First-principles data

r2SCAN gives orthorhombic InLaSe2 (Pmn2_1, No. 31) a me* of 2.24 mₑ.

PBEsol gives cubic TaAlCa2O6 (Fm-3m, No. 225) a me* of 0.73 mₑ.

HSE06 gives In2Ga3AsSb4 (Imm2) (remark: doubtful: the gap is so narrow that the bands may be inverted) a me* of 0.02 mₑ.

AK13 predicts that orthorhombic TiSi4C5 (Imm2, No. 44) has a me* of 0.48 mₑ.

PBEsol gives cubic RhTiAs (F-43m, No. 216) a me* of 0.59 mₑ.

r²SCAN+D3(BJ)-ATM predicts that La6N2O2Se3S (Cm) has a me* of 0.95 mₑ.

N12 predicts that K2PtS2 (Cmc21) has a me* of 0.76 mₑ.

LDA (VWN) predicts that tetragonal ordered Na0.5Li0.5Cl0.75Br0.25 (P4/mmm, No. 123) has a me* of 0.38 mₑ.

r²SCAN+D3(BJ) predicts that monoclinic AuAgS (P2_1/m, No. 11) has a me* of 0.13 mₑ.

PBEsol predicts that trigonal Sn2BO3Br (P321, No. 150) (remark: doubtful) has a me* of 0.89 mₑ.

HSE06 predicts that tetragonal PbCl2F (I4/mmm, No. 139) has a me* of 0.29 mₑ.

PBEsol+SOC predicts that VH4O2BrCl (Cm) (remark: not the ground state; doubtful) has a me* of 1.22 mₑ.

r2SCAN gives In2ScAl2N5 (R3m) a me* of 0.22 mₑ.

AK13 gives monoclinic tricalcium tungstate (C2/m, No. 12) (remark: doubtful) a me* of 1.53 mₑ.

LDA predicts that rhombohedral Sr2KO6I (R-3, No. 148) has a me* of 0.63 mₑ.

r2SCAN gives tetragonal Al2Ga4P3As3 (P-4m2, No. 115) a me* of 0.31 mₑ.